{"compound": "SiGe (F-43m) with V replacing 1.56% of the Ge atoms (3.7×10²⁰ cm⁻³)", "system": "non-SOC calculation, ordered alloy host at its undoped r2SCAN lattice constants, periodic neutral impurity array", "method": "LAK on r²SCAN geometries", "remark": "the same calculation in HSE06 missed its lab check", "hole optical mass [m_e]": 0.403, "plasma energy Ep without background dielectric screening [eV]": 1.12}
{"compound": "BP (F-43m) with C on 6.25% of the P sites (2.7×10²¹ cm⁻³)", "system": "periodic array of neutral dopants, at the undoped r2SCAN lattice, no spin-orbit coupling", "method": "TASK on r²SCAN geometries", "remark": "the same calculation in HSE06 missed its lab check", "hole optical mass [m_e]": 0.404, "plasma energy Ep without background dielectric screening [eV]": 3.02}
{"compound": "F-43m BAs with [Mg_B] = 2.3×10²¹ cm⁻³ (6.25% of B sites)", "system": "without spin-orbit coupling, periodic arrangement of neutral dopant atoms, undoped bulk r2SCAN cell dimensions", "method": "HSE06 on r²SCAN geometries", "remark": "this method missed its lab check; the mass is rough, as the band is strongly mixed", "hole optical mass [m_e]": 0.422, "plasma energy Ep without background dielectric screening [eV]": 2.73}
{"compound": "2H-phase WSe2 (P63/mmc) with 4.17% V-for-W substitution (dopant concentration 6.7×10²⁰ cm⁻³)", "system": "bulk layered material, ordered neutral dopants, lattice constants fixed at pristine r2SCAN+rVV10 values, SOC neglected", "method": "LAK on r²SCAN+rVV10 geometries", "remark": "the same calculation in HSE06 missed its lab check; the sampled k-points may miss some valleys", "hole optical mass [m_e]": 0.897, "plasma energy Ep without background dielectric screening [eV]": 1.02}
{"compound": "P-4m2 InAlP2 doped with 1.4×10²¹ cm⁻³ Be (12.5% of the Al sites)", "system": "non-SOC calculation, ordered alloy host at its undoped r2SCAN lattice constants, periodic neutral impurity array", "method": "LAK on r²SCAN geometries", "remark": "the same calculation in HSE06 missed its lab check", "hole optical mass [m_e]": 0.728, "plasma energy Ep without background dielectric screening [eV]": 1.61}
{"compound": "CdTe (F-43m) with Sb on 6.25% of the Te sites (9.0×10²⁰ cm⁻³)", "system": "periodic array of neutral dopants, at the undoped r2SCAN+rVV10 lattice, no spin-orbit coupling", "method": "LAK on r²SCAN geometries", "remark": "the same calculation in HSE06 missed its lab check; the mass is rough, as the band is strongly mixed", "hole optical mass [m_e]": 0.627, "plasma energy Ep without background dielectric screening [eV]": 1.41}